First-principles data

tetragonal Ce₂Pt₄ZnSn₃ (P4̄m2) / LDA / calculated Eg: 0.0 eV
Ba3ZrTi2O9 (Amm2), at 6 GPa / r2SCAN / mean atomic volume: 13 Å3/atom
cubic ZnSe, initial structure: zinc blende / r2SCAN / calculated direct gap Eg,dir: 1.868 eV; vs experimental value: band gap 2.82 eV (zincblende, 0 K)
trigonal ZrNbSe₂Te₂ (P3m1) / LDA (remark: doubtful: it includes the strain energy of another functional's geometry) / formation energy from the elements: -0.8 eV per atom